Computed values

[r2SCAN] TiPtSi (F-43m, cubic): average partial charge on titanium by Bader partitioning = 1.60 e, average partial charge on platinum by Bader partitioning = -1.92 e, average partial charge on silicon by Bader partitioning = 0.33 e